First-principles data

r2SCAN+rVV10 run on La2BiSe in R-3m, no. 166 finished: nearest neighbours (La–Se) = 3.11 Å, nearest neighbours (La–Bi) = 3.25 Å
r2SCAN+rVV10 run on C18H15CrNO3 in P-1 finished: mean Bader charge (N) = -1.31 e, mean Bader charge (H) = 0.07 e, mean Bader charge (Cr) = 1.18 e, mean Bader charge (C) = 0.15 e, mean Bader charge (O) = -1.24 e
r2SCAN+U run on K2CuUCl8 in P2/m, no. 10 finished: mean Bader basin volume (K) = 22.5 Å³, mean Bader basin volume (Cu) = 18.9 Å³, mean Bader basin volume (U) = 17.7 Å³, mean Bader basin volume (Cl) = 35.0 Å³
r2SCAN+U run on SrV2O4 in Pmmn, no. 59 finished: distance to the next valence band of its spin = 0.05 eV